Calculated properties

When Au3AgSn4 [Pmma] is calculated with MACE-MPA-0 (machine-learned potential), the modulus of rigidity (Hill average) is 13.20 GPa, the Young's modulus E in the Hill approximation is 37.14 GPa, the Poisson's ratio (Voigt–Reuss–Hill average) is 0.406, the polycrystalline longitudinal elastic wave velocity v_l is 2.869 km/s, the aggregate shear-wave velocity V_S is 1.139 km/s and the Θ_D (elastic) is 133.3 K.

When Sr₂HfSnO₆ [P4/mmm] (at 6 GPa) is calculated with PET-OMat-S (machine-learned potential), the modulus of rigidity (Hill average) is 99.53 GPa, the Young's modulus E in the Hill approximation is 252.3 GPa, the single-crystal elastic constant C11 is 309.4 GPa, the single-crystal elastic constant C12 is 143.2 GPa, the single-crystal elastic constant C13 is 92.42 GPa and the single-crystal elastic constant C33 is 353.5 GPa.

When CdHgSTe [R3m] is calculated with Stillinger-Weber (force field), the modulus of rigidity (Hill average) is 20.70 GPa, the Young's modulus E in the Hill approximation is 54.71 GPa, the single-crystal elastic constant C11 is 79.91 GPa, the single-crystal elastic constant C12 is 38.36 GPa, the single-crystal elastic constant C13 is 34.37 GPa and the single-crystal elastic constant C33 is 85.64 GPa.

We ran PET-OMAD-S (machine-learned potential) on In₄Ga₂P₃As₃ [Cm] and found that its modulus of rigidity (Hill average) is 30.50 GPa and its Young's modulus E in the Hill approximation is 78.43 GPa.

We ran PET-MAD-S 1.6 (machine-learned potential) on cinnabar HgTe [P3121] and found that its modulus of rigidity (Hill average) is 7.19 GPa, its Young's modulus E in the Hill approximation is 18.56 GPa, its single-crystal elastic constant C11 is 24.17 GPa, its single-crystal elastic constant C12 is 5.00 GPa, its single-crystal elastic constant C13 is 12.43 GPa and its single-crystal elastic constant C33 is 29.14 GPa. As measured, HgTe (F-43m) has a shear modulus of 14.6 GPa (290 K, Hill average from single-crystal stiffnesses) and a Young's modulus of 39.4 GPa (290 K, Hill average from single-crystal stiffnesses).

When TaNb₂C₃ [P-6m2] (on the lattice of TaNb2N3) is calculated with PET-OMat-S (machine-learned potential), the modulus of rigidity (Hill average) is 120.4 GPa, the Young's modulus E in the Hill approximation is 323.3 GPa, the single-crystal elastic constant C11 is 513.6 GPa, the single-crystal elastic constant C12 is 258.5 GPa, the single-crystal elastic constant C13 is 211.5 GPa and the single-crystal elastic constant C33 is 691.5 GPa.

When LaAuCoGe₂ [I-4m2] is calculated with PET-OMat-S (machine-learned potential), the modulus of rigidity (Hill average) is 48.86 GPa, the Young's modulus E in the Hill approximation is 125.7 GPa, the single-crystal elastic constant C11 is 158.0 GPa, the single-crystal elastic constant C12 is 58.39 GPa, the single-crystal elastic constant C13 is 72.40 GPa and the single-crystal elastic constant C33 is 159.2 GPa.

We ran SevenNet-0+D3(BJ) (machine-learned potential) on HgI2-type ZnCl₂ and found that its modulus of rigidity (Hill average) is 8.65 GPa, its Young's modulus E in the Hill approximation is 22.25 GPa, its single-crystal elastic constant C11 is 54.14 GPa, its single-crystal elastic constant C12 is 1.05 GPa, its single-crystal elastic constant C13 is 11.41 GPa and its single-crystal elastic constant C33 is 16.85 GPa.